First-principles data

According to HSE06 on r2SCAN geometries, a Ga atom (bonded to 5 O; to 4 O without the defect; 3.40 Å from the defect) at an O vacancy (charge +2; the missing O was bonded to 2 Ga and 1 Zn; nearest metals Zn at 2.2 Å, Ga at 2.9 Å, Ga at 3.4 Å, Ga at 3.4 Å and Zn at 3.4 Å) in a-GaZnO (Ga:Zn = 2:1) (remark: such values missed their lab check; a learned potential made the glass; includes a lasting rearrangement of the glass; the sign means little, as η is near 1) has a quadrupole coupling C_Q of ⁷¹Ga of -8.8 MHz.

According to LAK on r2SCAN geometries, a Ga atom (bonded to 5 O; 2.43 Å from the defect) at interstitial H (charge -1; as a hydroxyl; nearest metals Ga at 2.4 Å, Ga at 2.5 Å, Ga at 2.7 Å, Ga at 2.9 Å and Ga at 3.2 Å) in glassy Ga2O3 (remark: such values missed their lab check; a learned potential made the glass; metals trap two of the electrons; includes a lasting rearrangement of the glass) has a quadrupole coupling C_Q of ⁷¹Ga of 8.7 MHz.

At the r2SCAN with semicore states level, a Ga atom (bonded to 4 O at 1.84 to 1.92 Å) (the higher in coupling of 2 such) in amorphous phase of In-Ga-Zn-O with 2:3:1 cation stoichiometry (defect-free quenched configuration #7) (remark: such values missed their lab check; a learned potential made the glass; the sign means little, as η is near 1) shows a quadrupole coupling C_Q of ⁷¹Ga of 20.5 MHz.

According to HSE06 on r2SCAN geometries, a Ga atom (bonded to 4 O; 3.84 Å from the defect) at an O vacancy holding one H (charge -1; as H on metal; the missing O was bonded to 1 In and 2 Ga; nearest metals Ga at 1.3 Å, Ga at 1.8 Å, In at 2.4 Å, Ga at 3.1 Å and Ga at 3.6 Å) in amorphous In-Ga oxide (In:Ga = 1:5) (remark: such values missed their lab check; a learned potential made the glass; the structure isn't a minimum in HSE06; it may ionize in a larger cell; metals trap two of the electrons, and in HSE06 such forms are almost never as stable as charge +1) has a quadrupole coupling C_Q of ⁷¹Ga of -19.8 MHz.

At the r²SCAN level, a Ga atom (bonded to 4 O; 2.98 Å from the defect) at interstitial H (charge -1; as H on metal; nearest metals In at 1.9 Å, In at 2.1 Å, Ga at 2.8 Å, In at 3.0 Å and Ga at 3.0 Å) in amorphous phase of In-Ga-Zn-O with 1:4:1 cation stoichiometry (remark: such values missed their lab check; a learned potential made the glass; usually not the lowest form at this charge) shows a quadrupole coupling C_Q of ⁷¹Ga of 14.2 MHz and a field-gradient asymmetry η of 0.69.

According to r²SCAN, a Ga atom (bonded to 5 O; 3.31 Å from the defect) at interstitial H (charge +1; as a hydroxyl; nearest metals Ga at 2.3 Å, Zn at 2.4 Å, Zn at 2.8 Å, Ga at 3.0 Å and Ga at 3.3 Å) in a-GaZnO (Ga:Zn = 5:1) (remark: such values missed their lab check; a learned potential made the glass) has a quadrupole coupling C_Q of ⁷¹Ga of 19.8 MHz and a field-gradient asymmetry η of 0.74.

At the r²SCAN level, a Ga atom (bonded to 4 O; 3.63 Å from the defect) at an O vacancy (charge 0; the missing O was bonded to 1 In and 2 Ga; nearest metals In at 1.7 Å, Ga at 1.8 Å, Ga at 2.8 Å, Ga at 3.1 Å and In at 3.3 Å) in a-InGaO (In:Ga = 1:2) (remark: such values missed their lab check; a learned potential made the glass; includes a lasting rearrangement of the glass) shows a quadrupole coupling C_Q of ⁷¹Ga of 18.3 MHz and a field-gradient asymmetry η of 0.29.